DFT results

fluorinated bixbyite In2O3(111), with 10.1 F per nm², recoil ejection of F from the surface, one trajectory with 4.362 eV imparted along the outward normal to the topmost atom, F, held to the surface by 1 F-In bond, 1.78 nm² surface cell at 0 K by r²SCAN molecular dynamics => force pulling the F back (at 8.41 fs) 2.78 eV/Å, force pulling the F back (at 18.72 fs) 2.01 eV/Å, force pulling the F back (at 31.9 fs) 1.07 eV/Å, force pulling the F back (at 45.11 fs) 0.48 eV/Å, force pulling the F back (at 62.72 fs) 0.19 eV/Å